hexagonal As1 F5 in P6_3/mmc, No. 194 was studied in HSE, where its theoretical direct gap Eg^dir equals 7.55 eV.
Within HSE, Be2GeSiN4 in Pc is found to have a theoretical direct gap Eg^dir of 6.11 eV and a theoretical band gap with SOC of 6.07 eV.